interstitial N at the Σ5 (310)[001] symmetric tilt grain boundary in L12 Al3Sc (0.95 solute atoms per nm²) was studied in RPBE (remark: not checked against measurements), where its segregation energy from the same sort of site in bulk Al3Sc (negative if bound) (most stable site) equals -1.02 eV.